free-standing (111) slab of monoclinic (P21/c) Hf$_{0.5}$Zr$_{0.5}$O$_2$ with 2 cation layers, layered Hf/Zr ordering, 4 adsorbed H$_2$O per face, 49 Å² surface cell
functional: one-shot HSE06 on r²SCAN+rVV10 orbitals and geometries
remark: not checked against measurements; sensitive to the arrangement of H
change in ionization potential relative to the bare film (from the bulk VBM, averaged over both surfaces): -0.84 eV